crystal; symmetry; system; functional; remark; result
bilayer of α-In2Se3-type In2Te3 (fourfold side up) on α-In2Se3-type In2Te3 (fourfold side down) sliding from AbBcA BcAaB to AbBcA CaBbC stacking; -; anion positions in capital letters, lowest atomic plane first; optB86b-vdW; "not checked against measurements; a layer's own planes slip at some shifts, so it may keep its form only by symmetry; sensitive to the choice of valence shells"; interlayer binding energy (in AbBcA BcAaB stacking) 22.52 meV/Å²
amorphous SiO2 with 2.1 OSiMe3 and 2.1 OH per nm²; -; one impact of a neutral 50 eV Ar atom, incident along the normal, aimed at a point 0.1 Å from the highest Si atom, on a line that passes 1.55 Å from H 1.8 Å above the top and 1.67 Å from H 1.9 Å above the top, slab at 0 K, depths below the host's highest atom, negative above it; r2SCAN molecular dynamics; "one trajectory, not a mean; a learned potential made the glass"; "projectile depth after 24.6 fs -1.12 Å; projectile depth after 51.1 fs -1.36 Å; projectile depth after 74.4 fs -1.85 Å"
first transition state in the aqueous cleavage of the Si-Si bond of SiH(OSiH3)2-SiH3 (a cluster model of silicon's native oxide) by OH⁻ with N(CH3)4⁺; -; "3 further explicit waters, etchant at 1 mol/L, its parts already together, associative path; at this point: Si-O forms and H transfer"; B3LYP-D4/C-PCM; -; "d(Si–Si) for the bond to the leaving group 2.338 Å; absolute value of the imaginary frequency 683 cm^-1; internuclear distance of the nascent Si–O bond 2.623 Å; entering group–reaction centre–leaving group angle 74 degrees"
titanium-doped GaAs (F-43m) with a dopant concentration of 6.9×10²⁰ atoms/cm³ (3.12% of the gallium replaced); -; ordered neutral dopants, r2SCAN lattice parameters of the pristine host, site symmetry -42m, spin-orbit coupling neglected; TASK on r2SCAN geometries; "not checked against measurements; another form is close in energy, and other methods may prefer it"; "calculated Ē(lowest majority-spin Ti d gap level) − E_VBM 0.60 eV; calculated bottom of the lowest majority-spin Ti d level in the gap (above the valence band edge) 0.54 eV; calculated top of the lowest in-gap Ti d level in the majority-spin channel, above the VBM 0.63 eV; filling of the lowest majority-spin Ti d level in the gap 100 %; share on Ti of the lowest majority-spin Ti d level in the gap 80 %"
the gas-phase abstraction Sn(CH3)4 + Cl → Sn(CH2)(CH3)3 + HCl; -; -; PBE0-D3(BJ)//ωB97X-D3(BJ); "the same calculation in ωB97M-V missed its lab check on activation energies; the saddle lies below the separated products"; activation enthalpy ΔH‡ at 298 K for the doublet pathway from isolated reactants -36.1 kJ mol⁻¹
zincblende InP; F-43m, no. 216; H_i–Mg_In complex, charge 0, C3v symmetry, local vibrational mode: the 2nd highest of 8, shared by the defect's H and Mg, 2-fold degenerate; DFT-r2SCAN; the cell may be too small; "proportion of the vibrational mode's kinetic energy localised on the magnesium of the defect 0.35; proportion of the vibrational mode's kinetic energy localised on the hydrogen of the defect 0.26; kinetic energy fraction of the mode localised on the largest contributor of the 3 P neighbours at 2.46 Å from the defect Mg 0.09; mode KE fraction on one P at 2.46 Å from defect Mg (2nd highest of 3 values) 0.09; 3rd largest fractional contribution to the mode kinetic energy among the 3 P neighbors 2.46 Å away from the Mg of the defect 0.08; mode KE fraction on one P (1.41 Å from defect H) 0.08"
ordered Hf0.5Zr0.5O2; Pc, no. 7; Si_Hf–C_O complex, polar orthorhombic phase, Hf and Zr in alternate (001) planes, charge -1, spin 1/2, on the O site with 2 Hf and 2 Zr at a mean 2.19 Å, about C1 symmetry, nucleus: Zr with 6 O at 2.04 to 2.28 Å and 1 C at 2.33 Å, 2.33 Å from the atom with the most spin; DFT-HSE06; this charge is never the stable one; "e²qQ/h (⁹¹Zr) -16.9 MHz; quadrupole asymmetry parameter 0.86; site spin magnetisation (Voronoi-cell integration) 0.054 electrons; s-projected spin magnetization within the atom's PAW sphere 0.007 electrons; p-projected spin magnetization within the atom's PAW sphere 0.003 electrons; Nd↑ − Nd↓ in the atom's PAW sphere 0.032 electrons"
4H-SiC; P63mc; Al on Si's site next to interstitial C, 4H polytype, charge +3, Cs symmetry; HSE06 at r2SCAN's lattice; further local modes may be missing; "⟨d(C–C)⟩ over 2 C neighbors of the defect C 1.324 Å; ⟨d(Al–C)⟩ over 2 C neighbors of the defect Al 1.869 Å"
bare Ru(0001) surface; -; reaction AlHMe2 → AlMe2* + H* (dissociative adsorption), A = 1.01 nm² per surface cell; RPBE//r2SCAN+rVV10; "not checked against measurements; other bonds change too"; energy change on going from the separated reactants to the product -2.09 eV
bare Co(0001); -; "surface Co atom (bonded to 9 Co, and to P of the adsorbate; level with the adsorbate-free surface's top heavy atom; one of 3 alike) beside reacted PCl3 (split into P (on Co) and 3 × Cl (on Co)), coverage 1.19 per nm²"; RPBE ΔSCF on r2SCAN+rVV10 geometries; "its lab check passed, but had no case like this; its calibration, in a metal, may not carry over; other products may be lower; about the mean of a spin-split line"; BE(Co 2p3/2) relative to the Fermi edge with single-line experimental calibration 778.23 eV
initially bare GaAs(110), after adsorbing 6.7 HCl per nm²; -; 1.35 nm² cell; HSE06//r2SCAN+rVV10; "a rebuilt layer, which a real surface needn't reach; r2SCAN+rVV10 missed its lab check on level shifts"; "energy of the highest occupied electronic state in the slab's upper half, with the vacuum level at zero -4.98 eV; E_LUMO − E_vac for the upper half of the slab -2.91 eV"
amorphous indium gallium zinc oxide with an atomic ratio of In:Ga:Zn = 2:3:1; -; "O atom (neighbours Ga at 1.86 Å (which has 3 O), Ga at 1.90 Å (4 O), In at 2.48 Å (5 O); 3.23 Å from the defect) at an O vacancy holding one H (charge 0; as H on metal; the missing O was bonded to 1 In, 2 Ga and 1 Zn; nearest metals Ga at 1.9 Å, Zn at 2.1 Å, Ga at 2.5 Å, In at 2.7 Å and Ga at 3.3 Å)"; DFT-r2SCAN; "a learned potential made the glass; it may ionize in a larger cell; this form is never the stable one in HSE06"; "s-projected atomic spin population (PAW sphere) 0.011 electrons; p-projected spin density integrated over the atomic PAW sphere 0.063 electrons"
PtAl2; Fm-3m, no. 225; isolated 0.63 nm thick (110) slab, 3-layer slab at 300 K, current in the [1-10] direction; RPBE on rescaled r2SCAN geometries; not checked against measurements; "G_ball/W (ΔEF = -0.2 eV) 5.70 G₀/nm; G_ball/W (ΔEF = -0.1 eV) 6.53 G₀/nm; G_ball/W (ΔEF = +0.1 eV) 5.11 G₀/nm; G_ball/W (ΔEF = +0.2 eV) 4.79 G₀/nm"
amorphous ternary oxide containing gallium and zinc in a mole ratio of 5 to 1; -; "Ga atom (bonded to 4 O; 2.52 Å from the defect) at interstitial H (charge -1; as a hydroxyl; nearest metals Ga at 2.4 Å, Ga at 2.5 Å, Ga at 2.5 Å, Ga at 2.6 Å and Zn at 2.6 Å)"; DFT-r2SCAN; "such values missed their lab check; a learned potential made the glass; metals trap two of the electrons; includes a lasting rearrangement of the glass"; "quadrupole interaction constant C_Q of the ⁷¹Ga nucleus 17.0 MHz; η (EFG) 0.16"
diamond (C); -; N_C–N_C complex, charge 0, D3d symmetry, atom: one of the defect's two N, with 3 C as neighbours; RPBE at r2SCAN's lattice; -; highest single-atom vibrational wavenumber with all other atoms frozen 1003 cm^-1
sixth transition state in the aqueous cleavage of the Si-N bond of SiF3-N(SiH3)2 (a cluster model of silicon nitride) by H2O2 (keeping its O-O bond); -; "3 further explicit waters, etchant at 1 mol/L, associative path; at this point: Si-N breaks and H transfer"; B3LYP-D4/C-PCM; -; "silicon–nitrogen separation along the bond to the leaving group 2.685 Å; absolute value of the imaginary frequency 72 cm^-1"
Pd interface diffusion at the Cu(111) ∥ β-Si3N4(0001) CSL interface; -; domain-matched at 9:1 surface unit cells, 0° twist, Si3N4 carrying strains of -0.3% and -0.3%; RPBE; "the same calculation in r2SCAN missed its lab check; an idealized interface; may depend on the cell's width"; "Pd interstitial(cy) migration barrier along [-101] 1.76 eV; Pd interstitial(cy) migration barrier along [1-21] 1.76 eV"
the gas-phase protolysis SiH3N(CH3)2 + (CH3)2NNH2 → SiH2(N(CH3)2)(NHN(CH3)2) + H2; -; -; ωB97X-D3(BJ); -; "ΔS_rxn at 298 K and 1 bar -61.8 J/(mol K); zero-point energy correction to the reaction enthalpy -19.0 kJ mol⁻¹"
bare tetragonal SrTiO3(001), TiO2-ended; -; ordered monolayer of the carboxylic acid C13H26O2 (R-COOH → RCOO* + H*, R = dodecyl, H* on a surface anion); BEEF-vdW on rev-vdW-DF2 geometries; this kind of calculation missed its lab check; most favorable packing density by energy per molecule (3.3 or 4.95) 3.30 molecules/nm²
reaction Ti(N(CH3)2)2Cl2* → Ti(N(CH3)2)Cl2* + N(CH3)2* on Si-terminated C54-TiSi2(111) precovered with 17.6 Ti per nm²; -; in-plane cell area 1.36 nm²; optB88-vdW//rev-vdW-DF2; "the same calculation in rev-vdW-DF2 missed its lab check on clean surfaces' barriers; the program warned about an electronic state"; "transition-state energy referenced to the vapour-phase reactant -4.43 eV; transition-state destabilisation relative to the clean surface, both energies referenced to the gas (positive = less stable) -2.93 eV"
an N vacancy near the interface of SiO2 on Si3N4 (model 2); -; 4.9 Å into the amorphous Si3N4 from interface 2, at a site bonded to 3 Si; DFT-HSE06; "one site in one model; the carrier is trapped on other atoms nearby; its rebonding leaves an atom further out short of a bond"; "net spin moment, q = +2 1 μB; shortest Si-Si distance across the vacancy in charge state +2 2.94 Å; peak single-atom spin from Hirshfeld population analysis, on Si, in the +2 charge state 0.51 μB"
metal-insulator-metal stack (monoclinic HfO2(001), Ti3AlC(001) electrodes); -; "C atom (bonded to 5 Ti at 2.02 to 2.12 Å and 1 La at 2.60 Å; bonded to the added La; 2.1 Å into the electrode from the electrode's outer plane) at La on Ti's site (0.5 Å outside the electrode's outer plane) in a stack"; DFT-r2SCAN; "one small model of the interface; atoms move off their sites; the stack's own moments are left out"; topological (Bader) charge of C in the ground state -2.20 e
zircon-type HfSiO4; -; Ti_Hf–Si_Hf complex, q = -1, S = 1/2, approximate Cs symmetry; r2SCAN on HSE06 geometries; -; "sum of Hf atomic spin populations 0.01 electrons; sum of O atomic spin populations 0.07 electrons; sum of Si atomic spin populations 0.01 electrons; sum of Ti atomic spin populations 0.92 electrons"
H12Si108 model of a-Si:H with 10% H; -; reaction Si-H + H2S → Si-SH + H2 of one molecule with one Si-H bond, single bond picked as typical, 1.49 Å, attacked Si with H/Si neighbour counts 1/3, leaving H with 1 Si neighbours; r2SCAN+rVV10; "not checked against measurements; a learned potential made the glass; other bonds change too; some cells of the glass have a lower form"; energy of the unreacted molecule adjacent to the bond vs. the isolated molecule and guest-free glass 1.46 eV